r2SCAN+U gives Sr4Co3RuO12 (space group P2/m) a maximum on-site magnetic moment of 2.82 Bohr magnetons, a saturation magnetic polarisation Js of 0.00 T, a modulus of the electron spin polarization P(EF) of 0.00 % and a FM stabilisation energy against the most favourable competing order of -15 meV per magnetic atom.

r2SCAN gives RbSrI3 (space group Cmcm, orthorhombic) a formation energy of -1.89 eV/atom.

r2SCAN+rVV10 gives Al2HfTe5 (space group P21/m, monoclinic) a ρ of 5.46 g/cm³, a cohesive energy of 4.01 eV/atom and a Fermi-level density of states of 0.111 per eV per atom.

r2SCAN gives a (111)-oriented Mn2CoGa surface (space group P4/mmm, tetragonal) a workfunction of 4.45 eV.